W5Mo (Cmmm), (010)-oriented surface, film 9.0 angstroms in thickness; GGA-PBE; work function: 4.9 eV